Crystal, Symmetry, Method, Calculated band gap [eV]
Co2Al3F15, "P2, No. 3", r2SCAN+U, 2.37
LiTl2RhCl6, "P-3m1, No. 164", DFT-HSE06, 3.04